First-principles data

| compound | case | method | remark | binding energy Eb of the carbon 1s level with respect to the vacuum level of the surface without adsorbates (calibrated to one measured line) [eV] |
|---|---|---|---|---|
| amorphous SiO2 with 4.1 OH per nm² | C atom (in a molecule with no bond to the surface; bonded to 2 H, O and C) of intact adsorbed EtOH, coverage 0.69 per nm² | PBEsol ΔSCF on r²SCAN+rVV10 geometries | its lab check passed, but had no case like this; one small patch, and a learned potential made the glass; the surface is metastable, as it has a lower form | 292.09 |